Computed values

Pd19Ge12 (space group C2, No. 5) / r²SCAN / electrons per atom (filled shells, Pd 4d): 9.3 / band centre from the Fermi level (filled shells, Pd 4d): -3.54 eV / electrons per atom (filled shells, Ge 4s): 1.5 / band centre from the Fermi level (filled shells, Ge 4s): -9.21 eV / electrons per atom (filled shells, Ge 4p): 2.7 / band centre from the Fermi level (filled shells, Ge 4p): -3.99 eV